Calculated properties

Compound; Symmetry; System; Theory; Remark; Result; measured
CaKCO3F; P-6m2; sodium substituting for potassium, 1 in 4; r²SCAN; -; energy of substitution 0.4 eV; -
diamond cubic Si; Fd-3m; (111) surface, 12.6 Å film, hydrogen-capped; HSE06; -; ionization energy 5.2 eV; -
SbVSe4; P2/m; 2D sheet, 1 layer; LDA; -; magnetic moment per atom 0.0 μB/atom; -
WNbSe4; Cm; 2D sheet, 1 layer; LDA; -; mean density of states in a window of roughly ±0.2 eV centred on EF 0.536 states/eV per atom; -
ZrTa2HfSi4; Pmm2; niobium substituting for tantalum (site 1 of 2), under +2% of biaxial strain in the (001) plane ({10-10} on the underlying hexagonal axes), 12.5% Nb; PBE; -; "lattice parameter along the a axis 3.107 Å; cell length b 8.723 Å; c 5.115 Å; mean dopant-site bond length (CN = 12) 2.883 Å; change in cell volume per atom -0.053 %"; -
PtAs2; P-3m1; -; PBE; -; "lattice parameter along the a axis 3.643 Å; c 4.956 Å; ρ_calc 10.05 g/cm³; mean NN distance 2.548 Å; minimum atomic pair distance r_min 2.548 Å"; PtAs2 (sperrylite, Pa-3): density 10.58 g/cm³ (298 K)
Au; Fm-3m; (111) surface, 21.6 Å film; LDA (VWN); -; mean density of states in a window of roughly ±0.2 eV centred on EF 0.312 states/eV per atom; -
ordered Sc0.5Al0.5N(11-20) surface; R-3m; 6.1 Å film; PBE; -; surface energy σ 2.3 J/m²; -
Al2GaB3N6; P3m1; germanium substituting for boron (site 2 of 3), 1 in 12; r²SCAN; doubtful: the moment doesn't fit the electron count, so bands are partly filled on this k-mesh; "total spin moment ms of the cell 0.520 μB; highest spin magnetic moment among all atomic sites 0.057 μB"; -
bct Sn; I4/mmm; -; r²SCAN; -; mean density of states in a window of roughly ±0.4 eV centred on EF 0.516 states/eV per atom; -
Sc2SeTe2; R-3m; sheet, 2 layers; LDA; -; mean density of states in a window of roughly ±0.2 eV centred on EF 0.128 states/eV per atom; -
Li5NCl2(11-20) surface; R-3m; 3.6 Å film; r²SCAN; -; computed VBM–CBM gap 1.5 eV; -
AlCrTaC; P-3m1; -; PET-OMat-S (machine-learned potential); -; "elastic stiffness coefficient c44 129.7 GPa; ν_VRH 0.230"; -
LaRh2As2; P4/nmm; (100) surface, 4.3 Å film; r²SCAN; doubtful: it includes the strain energy of another functional's geometry; surface energy σ 1.1 J/m²; -
CdZnSeTe; R3m; (11-20) surface, 19.7 Å film; revPBE+D3; doubtful: it includes the strain energy of another functional's geometry; surface energy σ 0.5 J/m²; -
PtSeTe; P3m1; (11-20) surface, 7.8 Å film; PW91; doubtful: it includes the strain energy of another functional's geometry; surface energy σ 0.9 J/m²; -